Computed values

crystal; symmetry; system; functional; result
Ta2V2WCr; P4mm; -; GGA-PBEsol; density of electronic states g(E) within roughly 0.2 eV on either side of the Fermi level 1.117 states/eV per atom
LaAs2O4I; P4/mmm, tetragonal; -; HSE; density of electronic states g(E) within roughly 0.2 eV on either side of the Fermi level 0.035 states/eV per atom
GeSi6C; P3m1, trigonal; with the lattice vectors of SnSi6C; AM05; density of electronic states g(E) within roughly 0.2 eV on either side of the Fermi level 0.085 states/eV per atom
InP; Fm-3m; on the lattice of ScP; HSE; "density of electronic states g(E) within roughly 0.2 eV on either side of the Fermi level 0.387 states/eV per atom; average electron speed at the Fermi level 7.990 10⁵ m/s"